Calculated properties

| formula | symmetry | system | method | remark | substitution energy [eV] |
|---|---|---|---|---|---|
| VWSn | I4/mmm | Ta substituting for V, 1 in 10 | r²SCAN | - | 0.34 |
| PbCr$_2$Tl$_2$O$_8$ | R-3m, no. 166 | Ge$_{Cr}$, 1 in 4 | HSE | - | 3.52 |
| Sn$_4$ZrS$_2$Se$_8$ | P3m1, no. 156 | P$_{Se}$ (site 5 of 8), 1 in 24 | r²SCAN+D3(BJ)-ATM | doubtful: it includes the strain energy of another functional's geometry | 2.08 |
| AuBaGe | P2$_1$3, no. 198 | Sb$_{Ge}$, 1 in 8 | MS-B86bl | doubtful: it includes the strain energy of another functional's geometry | -0.33 |